Calculations on Pd4Pt2Cu2Fe (Imm2) with EAM (force field) yield a mean atomic volume of 14 Å³/atom.
With r2SCAN meta-GGA, we obtain for rhenium incorporated on the tungsten sublattice (Re_W) in tungsten trioxide (WO3) (P-421m) (1 in 8) an a of 7.523 Å, a lattice parameter c of 3.903 Å, a mean distance between the dopant and its 6 nearest neighbours of 1.883 Å and a ΔV_atom/V_atom of -0.994 %.